{"compound": "SiSn", "space_group": "Pmma", "method": "MACE-MPA-0 (machine-learned potential)", "V/N [Å3/atom]": 27}
{"compound": "WAlN2", "space_group": "P3m1", "method": "GGA-PBEsol", "remark": "without LO-TO splitting", "maximum zone-center phonon frequency (no LO-TO splitting) [cm-1]": 771}